Simulation summary

At the optB88-vdW//r2SCAN+rVV10 level, the reaction [C4H9S]* + MoCp2H2 → H* + [C4H9S]MoH(C5H5)2 (MoCp2H2 = bis(cyclopentadienyl)dihydridomolybdenum) at a full inhibitor layer of butanethiol (bound by BuSH → C4H9S* + ½ H2; 6.1 per nm²), less one molecule per cell, on bare W(110) (1.48 nm² cell) (remark: not checked against measurements; other bonds change too; the reference layer relaxed to a lower form) shows a reaction energy from the separated reactants to the adsorbed products of 1.51 eV and an E(separated products) − E(separated reactants) of 1.72 eV. According to rev-vdW-DF2//r2SCAN+rVV10, the reaction Mo(CO)6 → MoC6O6* (in which the surface's O-H bond parts) on OH-covered m-HfO2(-111) (terminal hydroxyls: 2.3 nm⁻², bridging hydroxyls: 2.3 nm⁻²) (surface cell area 1.31 nm²) (remark: not checked against measurements) has a reaction energy from the separated reactants to the adsorbed products of -0.75 eV. At the rev-vdW-DF2//r2SCAN+rVV10 level, the reaction HfCl4 → HfCl4 (which only trades Cl with the surface, and is left with no bond to it) on Cl(0.5 ML, fourfold hollow)/Cu(100) in a c(2×2) structure (surface cell area 1.01 nm²) (remark: not checked against measurements; a product has no bond to the surface, and might desorb) shows a reaction energy from the separated reactants to the adsorbed products of -0.37 eV. At the HSE06-D3(BJ)//r2SCAN+rVV10 level, the reaction CoCp(CO)2 → Co(C5H5)(CO)* + CO (CoCp(CO)2 = dicarbonyl(cyclopentadienyl)cobalt) at a full inhibitor layer of bis(dimethylamino)dimethylsilane (bound by SiMe2(NMe2)2 + H* → SiC4H12N* + C2H7N; 2.1 per nm²) on a-SiO2 with an OH site density of 4.1 sites/nm² (surface cell area 1.45 nm²) (remark: not checked against measurements; one patch of a glass that a learned potential made; the slab has a lower form) shows a reaction energy from the separated reactants to the adsorbed products of 1.21 eV and an E(separated products) − E(separated reactants) of 1.38 eV. At the rev-vdW-DF2//r2SCAN+rVV10 level, the reaction RuO4 → RuO3* + O* at a full inhibitor layer of butanoic acid (bound by nPrCOOH → C4H7O2* + ½ H2; 6.3 per nm²), less one molecule per cell, on clean Ru(0001) (surface cell area 1.57 nm²) (remark: not checked against measurements; the inhibitors move aside, over an unknown barrier) shows a reaction energy from the separated reactants to the adsorbed products of -4.37 eV.